At the MS2 level, Al11GaMg17 [Cm, no. 8] shows a mass density of 2.26 g cm⁻³ and a D(E_F) of 0.32 per eV per atom.

According to r2SCAN meta-GGA, Cu4RbSe3 [P4/mmm, no. 123] has a mass density of 5.92 g cm⁻³, an energy relative to competing phases of 12 meV per atom and a D(E_F) of 0.39 per eV per atom.

At the vdW-DF-cx level, Bi2PrO4Cl [P4/mmm, no. 123] shows a mass density of 7.89 g cm⁻³ and an energy relative to competing phases of -58 meV per atom.

At the r2SCAN meta-GGA level, Dy3GaSe2 [Immm] shows a mass density of 8.12 g cm⁻³, an energy relative to competing phases of 3 meV per atom and a D(E_F) of 0.19 per eV per atom.

According to r2SCAN+rVV10, Al2GaPr2Ge [Pmm2, no. 25] has a mass density of 5.74 g cm⁻³, an energy relative to competing phases of 32 meV per atom and a D(E_F) of 0.33 per eV per atom.

According to r2SCAN meta-GGA, CdZn2O3 [Cc] has a mass density of 6.15 g cm⁻³, an energy relative to competing phases of 47 meV per atom and a crystal binding energy relative to isolated atoms of 3.55 eV/atom.

According to r2SCAN+rVV10, InLiTeS [I2_12_12_1, no. 24] has a mass density of 4.31 g cm⁻³, an energy relative to competing phases of 26 meV per atom and a crystal binding energy relative to isolated atoms of 3.37 eV/atom.

According to r2SCAN+rVV10, PbGe3Se4 [Pm, no. 6] has a mass density of 6.21 g cm⁻³, an energy relative to competing phases of 45 meV per atom and a crystal binding energy relative to isolated atoms of 3.57 eV/atom.

At the DFT (PBEsol) level, Zr5Si4 [P4_12_12, no. 92] shows a mass density of 5.81 g cm⁻³, an energy relative to competing phases of 6 meV per atom and a D(E_F) of 0.55 per eV per atom. Experiment gives Zr5Si4 (P41212) a density of 5.682 g/cm³ (X-ray).

According to r2SCAN meta-GGA, MgNi2P [Pnma] has a mass density of 5.71 g cm⁻³, an energy relative to competing phases of -14 meV per atom, a crystal binding energy relative to isolated atoms of 4.18 eV/atom and a D(E_F) of 0.35 per eV per atom.

At the r2SCAN meta-GGA level, Mo2Nb6Hf [C2/m, no. 12] shows a mass density of 9.61 g cm⁻³, an energy relative to competing phases of 13 meV per atom, a crystal binding energy relative to isolated atoms of 6.30 eV/atom and a D(E_F) of 1.07 per eV per atom.

According to r2SCAN+U, VCa2O4 [I4/mmm, no. 139] has a mass density of 3.84 g cm⁻³ and an energy relative to competing phases of 25 meV per atom.